[r2SCAN] cubic ScHf6N8 (Fm-3m), interstitial Ar atom (Ar(i)): binding energy of a single interstitial Ar atom = -6.62 eV, relaxation volume of one Ar interstitial = 12.6 Å³, net cell magnetic moment change ΔM for one added Ar atom = 0.00 Bohr magnetons
[r2SCAN] orthorhombic LaNi2ZnAl4 (Immm), interstitial Ar atom (Ar(i)): binding energy of a single interstitial Ar atom = -5.36 eV, relaxation volume of one Ar interstitial = 33.0 Å³, net cell magnetic moment change ΔM for one added Ar atom = 0.00 Bohr magnetons
[r2SCAN] rhombohedral BaGdO2 (R-3m), interstitial Ar atom (Ar(i)) (remark: with one O atom pushed out of its site, with the framework broken): binding energy of a single interstitial Ar atom = -5.60 eV
[r2SCAN] monoclinic Co6Al19 (C2/m), interstitial Ar atom (Ar(i)) (remark: with one Al atom pushed out of its site, with the framework broken): binding energy of a single interstitial Ar atom = -3.77 eV
[r2SCAN] hexagonal Ni5Ge2 (P6_3cm), interstitial Ar atom (Ar(i)) (remark: with one Ni atom pushed out of its site, with the framework broken): binding energy of a single interstitial Ar atom = -6.62 eV
[r2SCAN] cubic FeCo10B3 (Fm-3m), interstitial Ar atom (Ar(i)): binding energy of a single interstitial Ar atom = -6.72 eV, relaxation volume of one Ar interstitial = 12.3 Å³, net cell magnetic moment change ΔM for one added Ar atom = -0.19 Bohr magnetons
[r2SCAN] HfO2 (Pca21), interstitial Ar (remark: with the framework broken): binding energy of a single interstitial Ar atom = -6.91 eV